First-principles data

| formula | space group | system | functional | remark | result |
|---|---|---|---|---|---|
| orthorhombic Pb3Zr2TiO9 | Amm2 | -1.5% biaxial strain in the (001) plane, other dimensions held | PBE | - | E_strained − E_unstrained 7.001 meV atom⁻¹; direction-averaged in-plane stress σip (positive for tension) -5.136 GPa |
| rhombohedral MgZn4S5 | R3m | - | PBE | - | bulk elastic modulus 66 GPa |
| monoclinic LiPSe2 | Cc | - | HSE06@PBE | - | calculated minimum vertical band gap 1.504 eV |
| In2O3 | C2/m | -1% biaxial strain in the (100) plane | PBEsol | doubtful | orientationally averaged effective hole mass (harmonic average) 3.102 m₀ |